Simulation summary

- Cs2MnAl(CN)6 (space group Fm-3m): r2SCAN+rVV10 magnetic moment 0.00 μB per atom
- RbK3Hg4Sb4Te10Se2 (space group Pm): r2SCAN meta-GGA theoretical band gap 1.10 eV
- MoBSe$_{3}$ (space group P-3m1): r2SCAN+rVV10 formation energy -0.54 eV per atom
- Al$_{2}$TiO$_{5}$ (dialuminium titanium pentaoxide) (space group P-1), nonmagnetic calculation: r2SCAN meta-GGA density 3.70 g/cm³, cohesive energy 6.50 eV/atom; vs measured: Al2TiO5 (Cmcm): density 3.73 g/cm³ (theoretical (X-ray) density)
- Co3Ge2Sb (space group P6/mmm): r2SCAN meta-GGA formation energy -0.03 eV per atom
- Ga2Ge2As (space group I41/amd), (107) surface: r2SCAN meta-GGA surface energy 0.77 J/m²
- Rb$_{4}$Zn$_{6}$Ga$_{4}$SnBi$_{8}$Sb$_{4}$ (space group I-42m), temperature: 300: Boltzmann equation in PET-MAD, on a structure that the potential relaxed and DFT didn't share of the lattice thermal conductivity that is tunnelling between modes at 300 K by the Boltzmann equation in a learned potential 14.24 %, share of the heat-carrying phonons' scattering that is by four-phonon collisions at 300 K by the Boltzmann equation in a learned potential 14.9 %, free path beyond which half of the heat is carried at 300 K by the Boltzmann equation in a learned potential 28.9 nm, lattice thermal conductivity along a at 300 K by the Boltzmann equation in a learned potential 0.69 W/(m K), lattice thermal conductivity along b at 300 K by the Boltzmann equation in a learned potential 0.69 W/(m K), lattice thermal conductivity along c at 300 K by the Boltzmann equation in a learned potential 0.83 W/(m K)
- orthorhombic CaGe$_{2}$O$_{5}$: HSE06 hybrid DFT theoretical least direct gap 4.89 eV, density 5.07 g/cm³, energy above competing phases 5 meV/atom; vs measured: CaGe2O5 (phase not stated): density 4.86 g/cm³
- CsMoBr4 (space group R3m): HSE06 hybrid DFT theoretical least direct gap 2.88 eV
- BeSiO3 (space group R-3c): HSE06 hybrid DFT volume 7.2 Å³ per atom
- Mg$_{20}$SiAs$_{12}$ (space group Im-3): HSE06 hybrid DFT formation energy -0.54 eV per atom
- ScHfPS2 (space group P3m1): r2SCAN meta-GGA volume 22.1 Å³ per atom
- CdP2 (space group I4122), carriers: holes, per-atom: 0.1: r2SCAN meta-GGA superconducting temperature with 0.1 holes per atom in r2SCAN 5.1 K, superconducting temperature by anisotropic theory with 0.1 holes per atom in r2SCAN 5.7 K, electron-phonon coupling λ with 0.1 holes per atom in r2SCAN 0.72, logarithmic mean energy of the phonons that couple with 0.1 holes per atom in r2SCAN 13.4 meV
- BaGe$_{3}$ (space group P6$_{3}$/mmc): r2SCAN meta-GGA bulk modulus 36 GPa
- Li$_{3}$InP$_{2}$ (space group P4$_{2}$/nmc): HSE06 hybrid DFT formation energy -0.68 eV per atom
- GaSn$_{2}$Ge$_{2}$ (space group I-4): r2SCAN+rVV10 volume 21.8 Å³ per atom
- Mo$_{3}$Re$_{2}$Tc$_{3}$ (space group R32): linear response in r2SCAN electron-phonon coupling λ 1.25
- TiV$_{2}$O$_{6}$ (space group P4$_{2}$/mnm): r2SCAN meta-GGA (remark: the magnetic order is undecided) largest atomic moment 0.82 μB, magnetisation 0.26 T, lead of parallel spins over the best other order 2 meV per magnetic atom
- RuInGa2 (space group P21/c), temperature: 300, bands: hse06, carriers: holes, doping: 19: strained cells' stresses (r2SCAN+rVV10) longitudinal modulus, as AMSET was given it 203 GPa
- tetragonal zircon bismuth vanadium tetraoxide(100): r2SCAN+rVV10 surface energy 0.52 J/m²
- ZrW$_{3}$O$_{8}$ (space group Pm-3m): r2SCAN+U density 10.29 g/cm³, energy above competing phases 43 meV/atom
- Pd3Bi5Te (space group P3m1): DFT (PBEsol) bulk modulus 87 GPa
- Sc$_{2}$SnTe (space group R-3m): r2SCAN+rVV10 shear modulus 35 GPa, Young's modulus 90 GPa
- BiCuO$_{3}$ (space group Pnma), temperature: 300: Boltzmann equation in PET-MAD, on a structure that the potential relaxed and DFT didn't mean lattice thermal conductivity at 300 K by the Boltzmann equation in a learned potential 3.42 W/(m K), lattice thermal conductivity in its best direction at 300 K by the Boltzmann equation in a learned potential 4.76 W/(m K), lattice thermal conductivity in its worst direction at 300 K by the Boltzmann equation in a learned potential 2.66 W/(m K), ratio of the best direction's lattice thermal conductivity to the worst's at 300 K by the Boltzmann equation in a learned potential 1.79, mean lattice thermal conductivity with one isotope of each element at 300 K by the Boltzmann equation in a learned potential 3.42 W/(m K), mean width of the phonons, as a share of their frequency, at 300 K by the Boltzmann equation in a learned potential 2.29 %